At the PBEsol level, EuPdGe3 [I4mm] shows a largest spin moment on one atom of 6.512 μB. According to r2SCAN, trigonal Ni2Au [P-3m1] has a net magnetic moment of 0.46 μB/atom. At the r2SCAN level, tetragonal LaZnAl2Ga [I4mm] shows a formation energy of -0.56 eV/atom. At the r2SCAN level, monoclinic Fe6PtPd [Cm] shows a volume of 13.1 Å³/atom. At the PBEsol+DMFT level, tetrataenite (NiFe) (applied [001]–[100] shear of +3.38%) shows a computed band gap of 0.00 eV. According to r2SCAN+rVV10, Mo4SeTe7 [P3m1] (-3.6% biaxial strain in the (0001) plane, other dimensions held) has an energy relative to the unstrained cell of 37.49 meV/atom and a mean in-plane stress, positive in tension of -7.029 GPa. At the PBEsol level, orthorhombic WV2C [Cmcm] shows a density of states within about 0.2 eV of the Fermi level of 0.504 states/eV per atom. According to HSE06, cubic VRu3 [Pm-3m] has a density of states within about 0.2 eV of the Fermi level of 0.791 states/eV per atom and a mean Fermi velocity of 6.507 10⁵ m/s.